{"formula": "YSc2InN4", "sg": "P4/mmm", "xc": "r²SCAN", "lattice constant a [Å]": 4.659, "lattice constant c [Å]": 4.669, "density [g/cm³]": 5.730, "mean distance to the nearest neighbour [Å]": 2.329}